Compound, Space group, System, Functional, Remark, Result
rhombohedral TaFe4Al2, #166, -, r²SCAN, -, B0 155 GPa
AlB2-type VB2, #191, temperature: 1600, "PET-MAD corrected by r2SCAN, by classical dynamics at 300 K", -, "linear CTE at 300 K (MD, DFT-corrected potential) 9.1 ×10⁻⁶ K⁻¹"
orthorhombic BaMgSe2, #62, -, HSE06, -, calculated smallest direct gap 2.99 eV; calculated band gap in the presence of spin-orbit coupling 2.91 eV
orthorhombic YCu6Au6, #71, -, r²SCAN, -, ρ 13.53 g/cm^3; E_compound − E_competing phases -3 meV atom⁻¹; cohesive energy Ec 3.95 eV atom⁻¹; DOS at EF 0.33 per eV per atom
tetragonal Na3NbS4, #114, -, HSE06, -, calculated band gap 2.7 eV
orthorhombic BaYSnP3, #63, -, r²SCAN, -, ρ 4.44 g/cm^3; E_compound − E_competing phases 103 meV atom⁻¹; cohesive energy Ec 4.29 eV atom⁻¹
In16SnSe8S15, Cm, -, HSEsol, -, average volume per atom 30 Å3/atom
Mg6Cu16Si7-type Zr6Ni16Ge7, -, -, r²SCAN, -, E_f -0.6 eV atom⁻¹
monoclinic Hf11Ti35VSi, #6, -, GGA-PBEsol, -, net spin moment 0.0 μB per atom
TiTa35InSi17C18, P3m1, -, r²SCAN, -, ρ 12.02 g/cm^3; E_compound − E_competing phases 88 meV atom⁻¹; cohesive energy Ec 7.53 eV atom⁻¹; DOS at EF 0.29 per eV per atom
monoclinic TiGeSi10N16, #6, (100) face, r²SCAN, may be polar, E_surf 2.2 J m-2
trigonal InHf3Se6, #162, -, r2SCAN+rVV10, -, E_f -1.3 eV atom⁻¹
rhombohedral RaYZn7Sc15O32, #160, -, r2SCANh, -, net spin moment 0.0 μB per atom
tetragonal Ta2Bi, #129, -, r²SCAN, -, B0 57 GPa
trigonal Sr2CaO3, #164, (01-14) face, r2SCAN+rVV10, -, E_vac − E_VBM 3.9 eV
rhombohedral RbSc(CO3)2, #148, B_C defect, "r2SCAN, against HSE06's band edges", -, acceptor ionization energy ΔEA from the valence band edge 1.87 eV; distance of the deepest charge transition level from the closer band edge 1.87 eV
La3YSi4O13, P-1, (001) surface, r²SCAN, -, E_vac − E_VBM 6.2 eV
Fe2W3O12, Pbcn, -, r2SCAN+U, -, net spin moment 0.0 μB per atom
monoclinic Rb6BaCa4Zr3O14, #5, -, an optimally tuned hybrid (PBE-based), -, tuned short-range Fock exchange fraction α 26.6 %; spread Ω of the Wannier function used in the optimal tuning 1.27 Å²
hexagonal TlBi2, #191, -, r2SCAN+rVV10, -, E_f 0.0 eV atom⁻¹
cubic Sn(SO4)2, #205, -, HSE06, -, calculated band gap 4.0 eV
TlAsO4, Cmcm, -, HSE06, -, calculated band gap 2.1 eV
cubic Mg2Ni3Si, #213, -, r²SCAN, -, ρ 5.39 g/cm^3; E_compound − E_competing phases 21 meV atom⁻¹; cohesive energy Ec 4.10 eV atom⁻¹; DOS at EF 0.52 per eV per atom
tetragonal Li4CaO, #139, (001) face, RPBE, -, ΔE_N (RPBE) -0.72 eV